DFT results

crystal, case, method, remark, average nearest-neighbour bond length in cation plane 7 starting from the higher-vacuum-level face [Å], average nearest-neighbour bond length in cation plane 8 starting from the higher-vacuum-level face [Å]
"slab model of the orthorhombic Pbcn Hf0.5Zr0.5O2 (010) surface (free-standing, 8 cation layers)", "indexed on a 4.9 × 5.7 × 5.2 Å cell, Hf and Zr in alternate planes, bare", r2SCAN+rVV10, not checked against measurements, 2.087, 2.044